Computed values

According to DFT-HSE06, β-Y2Si2O7 in C2/m has an electron complexity factor (HSE06) of 1, a HSE06 electron effective mass along the lightest direction of 0.51 m_e, an effective mass m* of electrons along the axis of largest mass from the HSE06 hybrid functional of 0.58 m_e, a smallest HSE06-calculated vertical energy difference between the electron band and the next band near the CB edge of 0.97 eV, an assured HSE06 conduction-band complexity factor of 1 and an assured electron DOS mass mde calculated with the HSE06 hybrid functional of 0.54 m_e.
According to DFT-r2SCAN, NdOsGeSi2 in I4mm (remark: 4f moments left out) has a magnetic moment per atom of 0.00 Bohr magnetons per atom.
According to r2SCAN+rVV10, Ba2InBi2F in P212121 has a heat of formation of -1.67 eV/atom.
According to r2SCAN+rVV10, a SnGe7(221) slab in P-43m has an E_surf of 1.25 J m⁻².